Within DFT (PBE), cesium lithium lead chloride (CsLiPb$_{2}$Cl$_{6}$) (space group P4/mmm, tetragonal) (at p = 3 GPa) is found to have a volume of 32.7 Å³/atom.

gallium aluminum phosphide (GaAl$_{2}$P$_{3}$) (space group Imm2, orthorhombic) (cell parameters taken from GaAl$_{2}$As$_{3}$) was studied in DFT (PBE) (remark: without LO-TO splitting), where its highest zone-center phonon equals 367 cm-1.

zirconium titanium nitride (ZrTi$_{4}$N$_{5}$) (space group R-3m, rhombohedral) (under biaxial strain of +0.8% in the (0001) plane) was studied in DFT-LDA, where its density of states within about 0.2 eV of the Fermi level equals 0.394 states/eV per atom, its energy relative to the unstrained cell equals 1.972 meV/atom and its mean in-plane stress, positive in tension equals 4.232 GPa.

Ta$_{6}$HfSiC$_{4}$ (space group P-6m2, hexagonal) was studied in MACE-MPA-0 (machine-learned potential), where its elastic constant C44 equals 60.13 GPa.

cadmium manganese selenide (CdMnSe$_{2}$) (space group Cm, monoclinic) (uniaxial [001] strain of +0.75%) was studied in r2SCAN meta-GGA, where its magnetic moment equals 0.00 μB/atom.

Within DFT (PBE), PtNiCu (space group P3m1) is found to have a volume of 13.1 Å³/atom.

Within PET-OMAD-S (machine-learned potential), Au$_{3}$AgSn$_{4}$ intermetallic (space group R3, rhombohedral) is found to have a shear modulus (Hill average) of 20.23 GPa, a Young's modulus (Hill average) of 56.03 GPa, an elastic constant C11 of 115.1 GPa, an elastic constant C12 of 67.62 GPa, an elastic constant C13 of 68.45 GPa and an elastic constant C33 of 93.01 GPa.

Within revPBE, Mg4ZnO5 (space group I4/m) is found to have a formation energy of -2.38 eV/atom.